[DFT-r2SCAN] diamond-cubic germanium (space group Fd-3m, no. 227), (N_Ge–Sb_Ge) defect complex, expt. lattice, Q = 0: avg. Bader charge (3 Ge sites, 2.5 Å from defect center) = 0.50 e, avg. Bader charge (3 Ge sites, 3.6 Å from defect center) = -0.03 e, avg. Bader charge (6 Ge sites, 3.9 Å from defect center) = -0.01 e, avg. Bader charge (3 Ge sites, 4.6 Å from defect center) = -0.01 e